* hexagonal TaBeB in P-6m2: PBEsol λ⟨ω²⟩ 150 meV², Allen–Dynes logarithmic average frequency 30.8 meV